Crystal	Space group	Method	Net magnetic moment [μB per atom]
Nb₄TiSc₄N₂	I4/mmm, tetragonal	r2SCAN	0.0
WTaHfB₂	P4/mbm, tetragonal	r2SCAN	0.0
ScLi₂HO₂	P3̄m1, trigonal	r2SCAN	0.0
AlTi4N5	P3m1	r2SCAN	0.0
NbInO₃	R3̄, rhombohedral	r2SCAN+rVV10	0.0
In₁₆Mn₇CdO₃₂	P4̄3m, cubic	r2SCAN+U	0.1
Sc2WC3	Immm	r2SCAN	0.0
ordered Rb₀.₇₅K₀.₂₅GaO₂	P2₁/c, monoclinic	r2SCAN+rVV10	0.0